In3GaAs2NSb in Cm
functional: SCAN+rVV10
density of electronic states g(E) within roughly 0.4 eV on either side of the Fermi level: 0.180 states/eV per atom